Simulation summary

rhombohedral GaBi in R-3m, no. 166 by MACE-MPA-0 (machine-learned potential) → formation energy 0.13 eV/atom
In2GaAlO6 in Cm by PBE (remark: doubtful: it includes the strain energy of another functional's geometry) → formation energy -1.88 eV/atom
tetragonal SnZnSe2 in I4/mcm, no. 140 by PET-OMAD-S (machine-learned potential) (remark: doubtful) → formation energy -0.05 eV/atom
monoclinic ordered Zr0.25Ti0.75O2 in Cm, no. 8 by SevenNet-l3i5 (machine-learned potential) → formation energy -3.10 eV/atom
monoclinic ordered Sc0.25Al0.25Ga0.5N in Pm, no. 6 by PET-OMat-S+D3(BJ) (machine-learned potential) → formation energy -1.09 eV/atom
hexagonal NbMo2N3 in P-6m2, no. 187 by PET-MAD-S 1.6 (machine-learned potential) → formation energy -0.72 eV/atom
trigonal YScInN3 in P-3m1, no. 164, ordered, space group P-3m1, 33% unlike pairs by PET-OMat-S (machine-learned potential) → formation energy -1.13 eV/atom
hexagonal FeCrGe in P6_3/mmc, no. 194 by PBE (remark: doubtful: it includes the strain energy of another functional's geometry) → formation energy 0.09 eV/atom
trigonal In2GaP3 in P3m1, no. 156 by PBE (remark: doubtful: it includes the strain energy of another functional's geometry) → formation energy -0.28 eV/atom
trigonal Zr2TaN3 in P-3m1, no. 164 by MS2 (remark: doubtful: it includes the strain energy of another functional's geometry) → formation energy -1.56 eV/atom
LaMnSi3 in P63/mmc by PBE → formation energy -0.51 eV/atom
tetragonal Ni6SbS2 in I4mm, no. 107 by MACE-MPA-0 (machine-learned potential) → formation energy -0.23 eV/atom
hexagonal TiAs in P6_3/mmc, no. 194 by r²SCAN (remark: doubtful: it includes the strain energy of another functional's geometry) → formation energy -0.97 eV/atom
GeSi2O6 in C2 by vdW-DF-cx → formation energy -2.33 eV/atom
rhombohedral ScBiO3 in R3c, no. 161 by SevenNet-l3i5 (machine-learned potential) → formation energy -2.37 eV/atom
hexagonal ZrMoN2 in P-6m2, no. 187 by MS2 (remark: doubtful: it includes the strain energy of another functional's geometry) → formation energy -0.94 eV/atom